Simulation summary

Co5Si (Pmmn); DFT (r2SCAN); elastic tensor component C44 14.6 GPa; elastic tensor component C55 133 GPa; elastic tensor component C66 139 GPa
CoNiCu (P4/nmm); DFT (r2SCAN); magnitude of CQ(Ni) 2.29 MHz; highest-frequency Ni NQR line 1.15 MHz; electric field gradient Vzz at Cu 0.23 ×10²¹ V/m²; electric field gradient asymmetry η at the copper nucleus 0.00; magnitude of CQ(Cu) 1.22 MHz; highest-frequency Cu NQR line 0.608 MHz
HfSn2 (Cmcm, orthorhombic); DFT (r2SCAN); plasma frequency ωp 3.50 eV; RMS Fermi velocity 5.90 ×10⁵ m/s; figure of merit ρ0λ 25.7 ×10⁻¹⁶ Ω m²; lowest Drude plasma frequency 2.28 eV; maximum Drude plasma frequency 4.06 eV; resistivity × MFP along the best axis 19.8 ×10⁻¹⁶ Ω m²
Fe3Nb2Ni (P63/mmc, hexagonal); DFT (r2SCAN); interband contribution to ε2 at 0.5 eV 135; interband contribution to ε2 at 0.75 eV 90; interband contribution to ε2 at 1 eV 58; interband contribution to ε2 at 1.25 eV 45; interband contribution to ε2 at 1.5 eV 45; interband contribution to ε2 at 2 eV 32
Ag3CsRb2Sb2 (R-3m, rhombohedral); r²SCAN + spin-orbit coupling; hole-band spin splitting 0.00 meV; VB spin-splitting coefficient α 0.00 eV Å; conduction-electron spin splitting 0.00 meV; coefficient α of the linear-in-k spin splitting in the conduction band 0.00 eV Å
B2NbO6Tl (Pna21, orthorhombic); DFT (r2SCAN); number of electrons in occupied 6s states per Tl atom 1.9; occupied Tl 6s band centre relative to the VBM -2.21 eV; number of electrons in occupied 6p states per Tl atom 0.4; occupied Tl 6p band centre relative to the VBM -2.44 eV; number of electrons in occupied 4d states per Nb atom 2.6; occupied Nb 4d band centre relative to the VBM -3.53 eV
Ge2NiSn3Y3 (P-62m, hexagonal); DFT (r2SCAN); enthalpy of formation -0.6 eV per atom
Rb2CaHg2Se4 (C2/m); r²SCAN+rVV10; mean atomic volume 30 Å^3/atom
CaCl6Mn (C2, monoclinic); hybrid DFT (HSE06); calculated band-gap energy 1.9 eV
Ba3N3O4U2 (Immm, orthorhombic); DFT (r2SCAN); U–N nearest-neighbor distance 2.14 Å; U–O nearest-neighbor distance 2.16 Å; Ba–O nearest-neighbor distance 2.64 Å
CaCeF8K2 (I-4m2, tetragonal); r²SCAN shifted to the HSE06 gap; ordinary refractive index at 589 nm 1.55; refractive index nc at 589 nm 1.56
CuIrSnTi (F-43m, cubic); r²SCAN shifted to the HSE06 gap; refractive index n (λ → ∞) 4.67; ε∞ 21.8; optical constant n at 589 nm 5.94; absorption threshold for vertical transitions at α = 1 μm⁻¹ 1.49 eV; calculated absorption onset relative to the band gap 0.66 eV; absorption threshold for vertical transitions at α = 10 μm⁻¹ 1.60 eV